Simulation summary

Formula & Symmetry & Theory & Formation energy [eV/atom] \\
\hline
CsNaCdSe2 & I-4m2, #119 & DFT-LDA & -1.0 \\
Ba2Ag2Bi2SeS5 & Pm, #6 & MACE-MPA-0+D3(BJ) (machine-learned potential) & -1.0 \\
BaZn2PtAu & I4mm & optB88-vdW & -0.6 \\
Ca3Cd2Sb4 & C2/m, #12 & GAM & -0.3 \\